First-principles data

When B interstitial at the coincidence-site interface between θ-CuAl2(001) (Al-terminated) and WC-type TaN(0001) (N-terminated) (most stable site, solute coverage 1 atom per 1.08 nm², 3:15 coincidence cell, 15° rotation, TaN strained 0.1% and -3.7%) is calculated with r²SCAN (remark: an idealized interface, with no sites tried inside the TaN), the minimum B-Cu distance from the solute is 2.07 Å, the minimum B-Al distance from the solute is 2.24 Å and the B solute Voronoi volume is 10.5 Å^3.